| crystal | symmetry | system | theory | D(E) averaged from about 0.2 eV below to about 0.2 eV above E_F [states/eV per atom] | spin polarisation of the electronic states near the Fermi level [%] | highest spin moment of any atom [Bohr magnetons] | energy difference E − E(ferromagnetic start) [meV per Fe atom] |
|---|---|---|---|---|---|---|---|
| CaFe₃O₄ | Pm-3m, cubic | ↑↑↓ spin order | DFT-LDA | 1.266 | -9.52 | 3.315 | 170.7 |